First-principles data

We ran MACE-MPA-0 (machine-learned potential) on YbScSi2 (Amm2, #38) ((100) in-plane biaxial strain of +0.75%) and found that its strain-induced change in total energy is 1.008 meV per atom and its average in-plane stress (σ_xx + σ_yy)/2 (tensile > 0) is 1.050 GPa.